Computed values

| crystal | space group | system | functional | remark | result |
|---|---|---|---|---|---|
| zinc blende gallium monophosphide | - | H_i–Cd_Ga center, charge -1, spin 1/2, about C3v symmetry, nucleus: Ga with 4 P at 2.34 to 2.36 Å, 4.89 Å from the atom with the most spin, mean of 3 alike | DD-PBE0 on HSE06 geometries | this charge is never the stable one | net spin on the atom (in its Voronoi cell) 0.005 electrons |
| beta-Si3N4 | P63/m | Si on N's site next to Ti on Si's site, charge 0, spin 1/2, on the N site with 3 Si at a mean 1.73 Å, about Cs symmetry, nucleus: Si with 3 N at 1.73 to 1.82 Å and 1 Ti at 2.32 Å, 2.32 Å from the atom with the most spin | HSE06 hybrid DFT | - | net spin on the atom (in its Voronoi cell) 0.023 electrons; net s spin on the atom (in its PAW sphere) -0.007 electrons; net p spin on the atom (in its PAW sphere) -0.004 electrons; net d spin on the atom (in its PAW sphere) 0.008 electrons |
| hexagonal lanthanum sesquioxide | - | V_O–V_O center, charge +1, spin 1/2, on the O site with 6 La at a mean 2.73 Å and the O site with 4 La at a mean 2.39 Å, about Cs symmetry, nucleus: La with 6 O at 2.33 to 2.74 Å, 6.94 Å from the atom with the most spin | PBEsol on HSE06 geometries | - | net spin on the atom (in its Voronoi cell) 0.064 electrons |
| tetragonal strontium titanium trioxide | #140 | Mn_Ti defect, charge -1, spin 2, about C1 symmetry, nucleus: Mn with 6 O at 1.92 to 2.10 Å, part of the defect and with the most spin | r2SCAN on HSE06 geometries | some of the distortion may be the host's own | net spin on the atom (in its Voronoi cell) 3.610 electrons |
| baddeleyite-type hafnium(IV) oxide | - | Sn_Hf–Nb_Hf center, charge 0, spin 1/2, about C1 symmetry, nucleus: Hf with 7 O at 2.03 to 2.25 Å, 3.28 Å from the atom with the most spin | PBEsol on HSE06 geometries | - | net spin on the atom (in its Voronoi cell) 0.000 electrons |
| diamond (carbon) | - | V_C–O_C center, charge +1, spin 1/2, about Cs symmetry, nucleus: C with 4 C at 1.53 to 1.55 Å, 2.42 Å from the atom with the most spin, mean of 2 alike, the higher in isotropic coupling's size of 2 such | r2SCAN on HSE06 geometries | may be spin-contaminated | net spin on the atom (in its Voronoi cell) 0.038 electrons |
| indium gallium zinc oxide | #10 | F_i–W_In center, Ga and Zn ordered in rows, charge +1, spin 1/2, on the In site with 6 O at a mean 2.19 Å, about Cs symmetry, nucleus: F with 2 In at 2.19 Å, 3 O at 2.21 to 2.46 Å and 1 Ga at 2.33 Å, part of the defect, 3.52 Å from the atom with the most spin | HSE06 hybrid DFT | sensitive to the k-mesh | net spin on the atom (in its Voronoi cell) -0.002 electrons; net p spin on the atom (in its PAW sphere) -0.002 electrons |
| HfSiO4 | I41/amd | Co on Hf's site, charge -1, spin 2, about C2v symmetry, nucleus: Co with 6 O at 2.03 to 2.12 Å, part of the defect and with the most spin | DD-PBE0 on HSE06 geometries | - | net spin on the atom (in its Voronoi cell) 3.291 electrons |
| rutile SnO2 | P42/mnm | Sc on Sn's site, charge +1, spin 1, about C2v symmetry, nucleus: Sn with 6 O at 2.01 to 2.18 Å, 2.18 Å from the atom with the most spin, mean of 2 alike | HSE06 hybrid DFT | - | net spin on the atom (in its Voronoi cell) -0.006 electrons; net s spin on the atom (in its PAW sphere) -0.003 electrons; net p spin on the atom (in its PAW sphere) -0.006 electrons; net d spin on the atom (in its PAW sphere) -0.003 electrons; net f spin on the atom (in its PAW sphere) 0.001 electrons |
| diamond cubic Si | Fd-3m | Pt on Si's site next to Sn on Si's site, charge -1, spin 1/2, about C1 symmetry, nucleus: Si with 1 Pt at 2.31 Å and 3 Si at 2.33 to 2.37 Å, 2.31 Å from the atom with the most spin | DD-PBE0 on HSE06 geometries | sensitive to the k-mesh | net spin on the atom (in its Voronoi cell) 0.155 electrons |
| rutile titanium(IV) oxide | - | Ni_Ti defect, charge +1, spin 1/2, about C1 symmetry, nucleus: Ti with 6 O at 1.80 to 2.19 Å, 2.19 Å from the atom with the most spin | HSE06 hybrid DFT | this charge is never the stable one; the ground state is unsure | net spin on the atom (in its Voronoi cell) -0.014 electrons; net s spin on the atom (in its PAW sphere) -0.001 electrons; net p spin on the atom (in its PAW sphere) -0.003 electrons; net d spin on the atom (in its PAW sphere) -0.012 electrons |
| 4H-carborundum | #186 | Ti_Si–Si_C center, 4H polytype, charge +3, spin 1/2, on the quasi-cubic site of C and the quasi-cubic site of Si, about Cs symmetry, nucleus: Si with 3 C at 1.87 to 1.91 Å, 2.65 Å from the atom with the most spin, mean of 2 alike | HSE06 hybrid DFT | the ground state is unsure | net spin on the atom (in its Voronoi cell) 0.103 electrons; net s spin on the atom (in its PAW sphere) 0.005 electrons; net p spin on the atom (in its PAW sphere) 0.036 electrons; net d spin on the atom (in its PAW sphere) 0.006 electrons |